First-principles data

* rocksalt SnTe, Nb_Sn defect, 1 in 16: r2SCAN net spin magnetization integrated over the cell 3 Bohr magnetons, maximum local spin moment 2.273 Bohr magnetons
* CoAg3Al3 [R3m], neutral Al vacancy (site 3 of 3), 28-atom cell: PBEsol (remark: doubtful: the cells may differ in a second way, such as a distortion that only some of them made, so their differences needn't come from the stated change) net spin magnetization integrated over the cell 3.637 Bohr magnetons, maximum local spin moment 0.974 Bohr magnetons
* CoPdNi2 [P-6m2, hexagonal], Zn_Pd defect, 1 in 9: PBEsol (remark: doubtful) net spin magnetization integrated over the cell 29.21 Bohr magnetons
* La3CuO6 [Cmc21, orthorhombic], neutral La_i defect, 40-atom cell: PBEsol (remark: doubtful: two programs disagree under PBEsol) net spin magnetization integrated over the cell 1 Bohr magnetons
* 2H-CuAlO2 [P63/mmc, hexagonal], Co_Cu defect, 1 in 8: PBEsol net spin magnetization integrated over the cell 2 Bohr magnetons, maximum local spin moment 1.706 Bohr magnetons
* CrPtPd6 [P4/mmm, tetragonal], Ag_Pt defect, 1 in 4: mBEEF (remark: doubtful) net spin magnetization integrated over the cell 8.362 Bohr magnetons
* Sr2ZrO4 [Pbam], As substituting for O (5-fold site), 1 in 16: PBEsol net spin magnetization integrated over the cell 1 Bohr magnetons, maximum local spin moment 0.473 Bohr magnetons
* GdVO4 [I41/amd, tetragonal], Sc_Gd defect, 1 in 6: PBEsol net spin magnetization integrated over the cell 35 Bohr magnetons, maximum local spin moment 6.808 Bohr magnetons
* Ge2STe [Pmc21], Al substituting for Ge (next to 1 S), 1 in 16: HSE06 (remark: doubtful) net spin magnetization integrated over the cell 0.500 Bohr magnetons, maximum local spin moment 0.049 Bohr magnetons
* Li2TlAlSe4 [I-4], neutral Tl vacancy, 40-atom cell: PBEsol net spin magnetization integrated over the cell 1 Bohr magnetons, maximum local spin moment 0.254 Bohr magnetons
* V2TiMoS8 [Pmm2], Cd substituting for V (site 2 of 2), 1 in 4: HISS net spin magnetization integrated over the cell 5.222 Bohr magnetons, maximum local spin moment 1.124 Bohr magnetons
* cubic double perovskite Sr2AlTaO6, In_Sr defect, 25% In: r2SCAN (remark: doubtful) net spin magnetization integrated over the cell 0.375 Bohr magnetons, maximum local spin moment 0.123 Bohr magnetons
* Cd7S3SeTe3 [Cm, monoclinic], Bi_Te defect (site 1 of 3), 1 in 9: N12 (remark: doubtful) net spin magnetization integrated over the cell 0.009 Bohr magnetons, maximum local spin moment 0.002 Bohr magnetons
* CaGe2O5 [Pbam, orthorhombic], Cu_Ge defect (5-fold site), 1 in 8: rVV10+U net spin magnetization integrated over the cell 1.001 Bohr magnetons, maximum local spin moment 0.525 Bohr magnetons
* FeGa3 [P42/mnm], Te substituting for Ga (3-fold site), 1 in 24: LDA (remark: doubtful: the moment doesn't fit the electron count, so bands are partly filled on this k-mesh) net spin magnetization integrated over the cell 0.878 Bohr magnetons, maximum local spin moment 0.309 Bohr magnetons
* ordered Mg0.5Cd0.5Te [Pmc21, orthorhombic], Bi_Mg defect, 1 in 8: PBEsol (remark: doubtful: the moment doesn't fit the electron count, so bands are partly filled on this k-mesh) net spin magnetization integrated over the cell 0.750 Bohr magnetons, maximum local spin moment 0.279 Bohr magnetons
* hexagonal HgO, As_O defect, 1 in 12: PBEsol+D3(BJ) net spin magnetization integrated over the cell 0.997 Bohr magnetons, maximum local spin moment 0.253 Bohr magnetons
* NiTa2O6 [P42/mnm, tetragonal], Te_Ta defect, 1 in 8: PBEsol (remark: doubtful: the moment doesn't fit the electron count, so bands are partly filled on this k-mesh) net spin magnetization integrated over the cell 7.667 Bohr magnetons, maximum local spin moment 1.550 Bohr magnetons
* hexagonal ZnS, Hf_Zn defect, 1 in 18: r2SCAN+D3(BJ) (remark: doubtful: the moment doesn't fit the electron count, so bands are partly filled on this k-mesh) net spin magnetization integrated over the cell 1.75 Bohr magnetons, maximum local spin moment 0.753 Bohr magnetons
* orthorhombic Cd2SnO4, Ru_Sn defect, 1 in 4: SCAN+rVV10 net spin magnetization integrated over the cell 2.026 Bohr magnetons, maximum local spin moment 1.520 Bohr magnetons
* ordered AlP0.5As0.5 [C2, monoclinic], neutral V_P defect (site 1 of 3), 36-atom cell: TASK net spin magnetization integrated over the cell 0.991 Bohr magnetons, maximum local spin moment 0.060 Bohr magnetons
* In3Al3NP5 [P3m1, trigonal], Fe_Al defect (site 1 of 3), 1 in 9: PBEsol+SOC (remark: doubtful: the moment doesn't fit the electron count, so bands are partly filled on this k-mesh) net spin magnetization integrated over the cell 4.738 Bohr magnetons, maximum local spin moment 3.287 Bohr magnetons, magnitude of the largest atomic orbital magnetic moment 0.058 Bohr magnetons
* KEuSiS4 [P21/m, monoclinic], Sb_Si defect, 1 in 4: HSE06 net spin magnetization integrated over the cell 25 Bohr magnetons, maximum local spin moment 6.398 Bohr magnetons
* WN2 [Fd-3m, cubic], Nb_W defect, 1 in 8: TASK (remark: doubtful) net spin magnetization integrated over the cell 0.183 Bohr magnetons, maximum local spin moment 0.020 Bohr magnetons